Calculated properties

When the KHI₂(100) surface [I4/mcm, no. 140] (film thickness 7.9 Å) is calculated with HSE12s, the electron affinity is 1.87 eV. When a two-dimensional (2D) nanosheet of BiSbSe₂Te [R3m, no. 160] (layer number N = 1) is calculated with rev-vdW-DF2, the electron affinity is 4.95 eV. When the Mg₂CdSe₂Te(100) surface [Cmc2₁, no. 36] (film thickness 6.5 Å) is calculated with HLE16, the electron affinity is 3.80 eV. We ran HSE06+D3(BJ) on a two-dimensional (2D) nanosheet of HfSeHBr [R3m, no. 160] (layer number N = 1) (remark: doubtful) and found that its electron affinity is 3.65 eV. We ran GGA-PBEsol on the Ag₂CrGaF₈(010) surface [Cmmm, no. 65] (film thickness 7.6 Å) and found that its electron affinity is 4.78 eV. When the Cr₂InCl₆(11-20) surface [P-31m, no. 162] (film thickness 9.3 Å) is calculated with HSE, the electron affinity is 6.34 eV. We ran BEEF-vdW on the CaAg₂GeS₄(100) surface [I222, no. 23] (film thickness 6.8 Å) and found that its electron affinity is 4.55 eV. When a two-dimensional (2D) nanosheet of MnRhCl₆ [C2, no. 5] (layer number N = 1) is calculated with rev-vdW-DF2, the electron affinity is 6.18 eV. When the Hg₅Se₂Te₃(100) surface [I-4m2, no. 119] (film thickness 4.5 Å) is calculated with PBEsol+D3(BJ), the electron affinity is 3.71 eV. We ran r²SCAN+rVV10 on a sheet of NbSeSI2 [P-1] (2 layers) and found that its electron affinity is 3.79 eV. We ran rev-vdW-DF2 on the Pb₅S₃Se₂(110) surface [I4/mmm, no. 139] (film thickness 9.0 Å) and found that its electron affinity is 3.68 eV. We ran HSE on the CsMgInAs₂(010) surface [C2/m, no. 12] (film thickness 4.4 Å) and found that its electron affinity is 2.48 eV. When the Bi₂Ge₂O₇(110) surface [C2/m, no. 12] (film thickness 5.7 Å) is calculated with LDA, the electron affinity is 4.13 eV. We ran r²SCAN+rVV10 on the BaPdO₃(11-20) surface [P6₃mc, no. 186] (film thickness 5.7 Å) and found that its electron affinity is 3.21 eV. When the Tl₂HgSe₂(010) surface [Pbam, no. 55] (film thickness 22.8 Å) is calculated with r²SCAN, the electron affinity is 4.30 eV. We ran MS-PBEl on the (110) surface of Al2SiSe [I-42d] (8.0 Å film) and found that its electron affinity is 4.14 eV.